Computed values

Calculations on a substitutional carbon impurity at the oxygen site complexed with a substitutional tungsten impurity at the hafnium site in m-hafnium oxide (charge -1, spin 1/2, on the O site with 4 Hf at a mean 2.20 Å, about C1 symmetry, nucleus: W with 1 C at 1.85 Å and 6 O at 2.00 to 2.71 Å, part of the defect and with the most spin) with HSE06 (remark: transition-metal guests' couplings missed their lab check; much of the isotropic part may be the PAW potential's error; the PAW potential made test molecules' isotropic parts too large; the orbital term is left out, and may be large; the isotropic part lacks core polarization; in a test radical the isotropic part was over 25% off the all-electron value) yield a ¹⁸³W hyperfine tensor principal value of smallest magnitude of -176 MHz, a tungsten-183 principal hyperfine parameter (middle by magnitude) of -181 MHz and a ¹⁸³W principal hyperfine coupling constant of largest magnitude of -281 MHz.